DFT results

Q: What does DFT-r2SCAN give for monoclinic Ga5Sr5Zn2 [C2/m]?
A: The bare plasma frequency ωpl is 3.03 eV, the vF,rms is 4.03 ×10⁵ m/s, the interconnect figure of merit ρλ is 23.6 ×10⁻¹⁶ Ω m², the minimum unscreened plasma frequency is 1.99 eV, the largest principal plasma frequency is 4.32 eV and the ρλ along the most favorable axis is 12.8 ×10⁻¹⁶ Ω m².